First-principles data

compound; case; functional; remark; peak absorption cross section at the oxygen K edge (1st peak out of 4) [Mb]; σ_peak (O K-edge, 2nd of 4 peaks) [Mb]; oxygen K-edge X-ray absorption cross section at peak 3 of 4 [Mb]; O K-edge absorption cross section at the 4th of 4 peaks [Mb]
amorphous InGaZnO₄ quenched at 3 K/ps; O atom (neighbours Zn at 1.88 Å (which has 4 O), Ga at 1.93 Å (5 O), Zn at 1.93 Å (4 O)), defect-free, quenched sample 3, 1 eV broadening, energy scale calibrated to ZnO's measured peak; LAK with a full core hole on r²SCAN geometries; "not checked against measurements; a learned potential made the glass"; 1.12; 0.69; 0.64; 0.50